With DFT (PBE), we obtain for intermetallic Fe$_{3}$Ni$_{4}$ (R3m) a lattice parameter a of 2.513 Å and a cell parameter along the c axis of 43.39 Å.